Simulation summary

With r2SCAN+rVV10, we obtain for a w-Al$_{0.86}$B$_{0.14}$N(0001) capacitor (Ta(111) electrodes, shorted, V = 0) (8 cation planes thick, ordered alloy with zigzag chains of the rarer cation, bcc Ta strained to fit the film, single domain, planes counted from the interface that the polarization points away from) (remark: not checked against measurements; an electrode reconstructed; an interface reacted) an out-of-plane polar cation–anion displacement in cation layer 1 of 0.59 Å, an out-of-plane polar cation–anion displacement in cation layer 2 of 0.55 Å, an out-of-plane polar cation–anion displacement in cation layer 3 of 0.55 Å, an out-of-plane polar cation–anion displacement in cation layer 4 of 0.55 Å, an out-of-plane polar cation–anion displacement in cation layer 5 of 0.55 Å and an out-of-plane polar cation–anion displacement in cation layer 6 of 0.56 Å. With r2SCAN+rVV10, we obtain for a w-Al$_{0.67}$Sc$_{0.33}$N(0001) capacitor (Mo(110) electrodes, shorted, V = 0) (8 cation planes thick, ordered alloy with zigzag chains of the rarer cation, bcc Mo strained to fit the film, single domain, with 1/3 F added for each outermost cation at its top interface, polarized toward the top interface, planes counted from the interface that the polarization points away from) (remark: not checked against measurements) an out-of-plane polar cation–anion displacement in cation layer 1 of 0.54 Å, an out-of-plane polar cation–anion displacement in cation layer 2 of 0.51 Å, an out-of-plane polar cation–anion displacement in cation layer 3 of 0.51 Å, an out-of-plane polar cation–anion displacement in cation layer 4 of 0.52 Å, an out-of-plane polar cation–anion displacement in cation layer 5 of 0.52 Å and an out-of-plane polar cation–anion displacement in cation layer 6 of 0.51 Å. With r2SCAN+rVV10, we obtain for a zero-bias MIM junction of FE ZrO$_2$(111) (Pca2_1) with Ru(0001) on both sides (6 cation planes thick, hcp Ru strained to fit the film, abrupt single-domain model, polarization counted from cubic fluorite, with 1/2 O removed for each outermost cation at its top interface, polarized toward the top interface, planes counted from the interface that the polarization points away from) (remark: not checked against measurements) an out-of-plane polar cation–anion displacement in cation layer 1 of 0.14 Å, an out-of-plane polar cation–anion displacement in cation layer 2 of 0.17 Å, an out-of-plane polar cation–anion displacement in cation layer 3 of 0.16 Å, an out-of-plane polar cation–anion displacement in cation layer 4 of 0.16 Å and an out-of-plane polar cation–anion displacement in cation layer 5 of 0.16 Å. Calculations on a shorted capacitor of tetragonal (P4mm) PbTiO3 (001) between Fe(001) electrodes (17 cation planes thick, ending in PbO, bcc Fe strained to fit the film, abrupt single-domain model, planes counted from the interface that the polarization points away from) with r2SCAN+rVV10 (remark: not checked against measurements) yield an out-of-plane polar cation–anion displacement in cation layer 1 of 0.43 Å, an out-of-plane polar cation–anion displacement in cation layer 2 of 0.27 Å, an out-of-plane polar cation–anion displacement in cation layer 3 of 0.42 Å, an out-of-plane polar cation–anion displacement in cation layer 4 of 0.30 Å, an out-of-plane polar cation–anion displacement in cation layer 5 of 0.40 Å and an out-of-plane polar cation–anion displacement in cation layer 6 of 0.30 Å. Calculations on wurtzite AlN(0001) sandwiched between short-circuited Ru(0001) electrodes (8 cation planes thick, hcp Ru strained to fit the film, abrupt single-domain model, with 1/3 N added for each outermost cation at its top interface, polarized toward the top interface, planes counted from the interface that the polarization points away from) with r2SCAN+rVV10 (remark: not checked against measurements) yield an out-of-plane polar cation–anion displacement in cation layer 1 of 0.56 Å, an out-of-plane polar cation–anion displacement in cation layer 2 of 0.58 Å, an out-of-plane polar cation–anion displacement in cation layer 3 of 0.58 Å, an out-of-plane polar cation–anion displacement in cation layer 4 of 0.58 Å, an out-of-plane polar cation–anion displacement in cation layer 5 of 0.58 Å and an out-of-plane polar cation–anion displacement in cation layer 6 of 0.59 Å. Calculations on the short-circuited Ni/PbZr$_{0.5}$Ti$_{0.5}$O$_3$/Ni heterostructure (tetragonal P4mm film, all layers (001)-oriented) (16 cation planes thick, ending in (Zr,Ti)O2 below and PbO above, ordered alloy, fcc Ni strained to fit the film, single domain, polarized away from the top interface, planes counted from the interface that the polarization points away from) with r2SCAN+rVV10 (remark: not checked against measurements; an interface reacted) yield an out-of-plane polar cation–anion displacement in cation layer 1 of 0.87 Å, an out-of-plane polar cation–anion displacement in cation layer 2 of 0.34 Å, an out-of-plane polar cation–anion displacement in cation layer 3 of 0.39 Å, an out-of-plane polar cation–anion displacement in cation layer 4 of 0.30 Å, an out-of-plane polar cation–anion displacement in cation layer 5 of 0.41 Å and an out-of-plane polar cation–anion displacement in cation layer 6 of 0.31 Å. Calculations on a zero-bias MIM junction of FE Hf$_{0.5}$Zr$_{0.5}$O$_2$(111) (Pca2_1) with Ru(0001) on both sides (6 cation planes thick, ordered alloy, hcp Ru strained to fit the film, abrupt single-domain model, polarization counted from cubic fluorite, with Al in place of the metal of the electrode's first plane at its top interface, polarized away from the top interface, planes counted from the interface that the polarization points away from) with r2SCAN+rVV10 (remark: not checked against measurements) yield an out-of-plane polar cation–anion displacement in cation layer 1 of 0.21 Å, an out-of-plane polar cation–anion displacement in cation layer 2 of 0.22 Å, an out-of-plane polar cation–anion displacement in cation layer 3 of 0.21 Å, an out-of-plane polar cation–anion displacement in cation layer 4 of 0.21 Å, an out-of-plane polar cation–anion displacement in cation layer 5 of 0.21 Å and an out-of-plane polar cation–anion displacement in cation layer 6 of 0.26 Å.